{"compound": "alpha-tellurium(IV) oxide", "system": "N interstitial", "method": "HSE06", "remark": "a lower state may be missing; the host's gap may be too narrow; this method missed its lab check", "charge-state transition level (3+/0) referenced to the VBM [eV]": 1.68, "charge-state transition level (3+/0) under the CBM [eV]": 2.53}
{"compound": "anatase TiO2 with 4 Sc for Ti and 4 Sb for Ti in 8 formula units", "system": "lowest arrangement found, stress-free", "method": "PBEsol", "remark": "the same calculation in r2SCAN+rVV10 missed its lab check; these methods wrongly put other TiO2 phases below rutile", "energy relative to rutile [meV per formula unit]": 107.0}
{"compound": "SiHCl2* dissociation to SiCl2* + H* on Ni-terminated δ-Ni2Si(100) (cell axes ordered b < a < c)", "method": "RPBE//rev-vdW-DF2", "remark": "not checked against measurements", "reaction energy at infinite separation of the adsorbed species [eV]": 0.19}
{"compound": "amorphous Si3N4 with 4.3 NH2 and 4.3 NH per nm²", "system": "reaction N-H* + Ru(EtCp)2 → N-Ru(EtCp)* + EtCpH (Ru(EtCp)2 = bis(ethylcyclopentadienyl)ruthenium) at a full inhibitor layer of CF3COOH (bound by CF3COOH + NH2* → C2O2F3* + NH3; 3.4 per nm²), 1.16 nm² cell, gas at 10 Pa", "method": "transition-state theory on r2SCAN+rVV10", "remark": "not checked against measurements; its edge-sharing tetrahedra may be unusually reactive; one patch of a glass that a learned potential made; the slab has a lower form; with estimated vibrations", "log10 of the net rate per site in s⁻¹ at 150 °C, for this reaction in the absence of competing ones": -39.5, "log10 of the net rate per site in s⁻¹ at 250 °C, for this reaction in the absence of competing ones": -32.3, "log10 of the net rate per site in s⁻¹ at 350 °C, for this reaction in the absence of competing ones": -27.3}
{"compound": "CsCl-type TiRe", "method": "r²SCAN", "remark": "not checked against measurements", "ρλ at constant λ [×10⁻¹⁶ Ω m²]": 6.27}
{"compound": "Σ5 (430)/(100)[001] asymmetric tilt grain boundary in fcc Ir", "method": "PBEsol + Landauer transport", "remark": "the same calculation in r2SCAN missed its lab check", "resistance-area product [fΩ m²]": 0.743, "1 − T̄ (T̄ = mean electron transmission probability) [%]": 60.3, "conductance per area from the Landauer formula [×10¹⁵ S/m²]": 0.8115}
{"compound": "amorphous HfO2 with 6.7 OH/nm²", "system": "reaction O-H* + HfCpCl3 → O-HfCl3* + CpH (HfCpCl3 = trichloro(cyclopentadienyl)hafnium), 10 Pa gas pressure, 1.19 nm² cell", "method": "transition-state theory on ωB97M-V//r2SCAN+rVV10", "remark": "r2SCAN+rVV10 missed its lab check on sticking probabilities; one patch of a glass that a learned potential made", "log10 of the net rate per site in s⁻¹ at 150 °C, for this reaction in the absence of competing ones": -1.8, "log10 of the net rate per site in s⁻¹ at 250 °C, for this reaction in the absence of competing ones": 1.1, "log10 of the net rate per site in s⁻¹ at 350 °C, for this reaction in the absence of competing ones": 3.1, "log10 of the net rate per site in s⁻¹ at 450 °C, for this reaction in the absence of competing ones": 3.9}
{"compound": "reaction MoH2Cp2* → MoH2(cyclo[CCHCHCHCH])(Cp)* + H* on Si-terminated tetragonal MoSi2(112) precovered with 15.7 Si per nm²", "system": "slab cell with a surface area of 1.65 nm²", "method": "harmonic transition-state theory on rev-vdW-DF2", "remark": "this method missed its lab check on clean surfaces' barriers; the barrier may be far too high, as the path may not begin at the reactant's lowest pose; the surface itself rearranges; the layer rearranges into a lower form than its reference; the search may have missed a lower arrangement of the layer; the layer is metastable; may be too fast, as any rise to the separated fragments isn't counted", "log10 of the reaction probability per gas-surface collision at 300 °C": -5.8}
{"compound": "zinc-blende carborundum", "system": "Fe-on-C substitution, defect charge +2, spin moment 2 μB, off-center Fe in a vacancy-interstitial-like configuration", "method": "HSE06 (partly with r2SCAN force constants) + T-matrix", "remark": "not checked against measurements; the defect's scattering is probably a little low; a weak resonance can come from the cell's size; leaves out scattering by the defect's spin or reorientation; from a small supercell, whose images affect the defect strongly", "phonon-scattering resonance frequency f_res [THz]": 4.0}
{"compound": "amorphous SiO2 with 4.1 OH/nm²", "system": "reaction O-H* + Hf(OtBu)4 → O-Hf(OtBu)3* + tBuOH (Hf(OtBu)4 = tetrakis(tert-butoxo)hafnium) at a full inhibitor layer of (dimethylamino)trimethylsilane (bound by SiMe3(NMe2) + H* → SiC3H9* + C2H7N; 2.8 per nm²), less one molecule per cell,, 10 Pa gas pressure, 1.45 nm² cell", "method": "transition-state theory on r2SCAN+rVV10", "remark": "not checked against measurements; one patch of a glass that a learned potential made; the slab has a lower form; with estimated vibrations", "log10 of the net rate per site in s⁻¹ at 150 °C, for this reaction in the absence of competing ones": -2.8, "log10 of the net rate per site in s⁻¹ at 250 °C, for this reaction in the absence of competing ones": -3.5, "log10 of the net rate per site in s⁻¹ at 350 °C, for this reaction in the absence of competing ones": -3.9}
{"compound": "gaseous AlOBr", "system": "name: bromooxoaluminium", "method": "ωB97M-V without VV10//ωB97X-D3(BJ)", "remark": "not checked against measurements", "mean electronic polarisability at zero frequency [Å^3]": 7.65}
{"compound": "CH2NC* → CH2* + CN* on the Ni/Si-terminated NiSi(010) surface (b < a < c)", "method": "RPBE//rev-vdW-DF2", "remark": "not checked against measurements", "reaction energy at infinite separation of the adsorbed species [eV]": -0.47}
{"compound": "SrMg", "space_group": "Pm-3m", "system": "r2SCAN structure", "method": "LAK", "ballistic conductance per unit area across the (001) plane [×10¹⁵ S/m²]": 0.481, "ballistic conductance per unit area across the (110) plane [×10¹⁵ S/m²]": 0.552, "ballistic conductance per unit area across the (111) plane [×10¹⁵ S/m²]": 0.585}
{"compound": "AlSb (aluminium antimonide)", "space_group": "F-43m, No. 216", "system": "Mn-on-Al substitution, optimal growth conditions for doping, Mn at -0.43 eV and Al at -0.3 eV on a chemical-potential scale where the pure elements are 0", "method": "r2SCAN+rVV10 with HSE06 band edges", "remark": "not checked against measurements", "formation energy at the VBM for charge state 0 [eV]": 1.31, "formation energy at the VBM for charge state -1 [eV]": 1.55, "defect formation energy with EF halfway between the VBM and CBM [eV]": 0.67}
{"compound": "a Ge dangling bond (backed by three Ge) near the interface of Al2O3 on Ge(001)", "system": "0.7 Å into the Ge from interface 1, the upper (001) face of Ge against Al2O3, total charge 0, reaction: Ge• + H2O → Ge-OH + H", "method": "HSE06", "remark": "one path at one site in one model; the released atom ends up bonded, not free; the start is hardly a minimum; not checked against measurements", "forward energy barrier [eV]": 0.01, "energy change of the reaction (products minus reactants) [eV]": -0.78}
{"compound": "amorphous InGaZnO4 with a low mass density of 5.53 g cm⁻³", "system": "O atom (bonded to 2 In and 2 Zn at 2.00 to 2.21 Å), quenched sample no. 6, free of defects", "method": "HSE06 on r2SCAN geometries", "remark": "such values missed their lab check; a learned potential made the glass", "C_Q(¹⁷O) [MHz]": 2.32}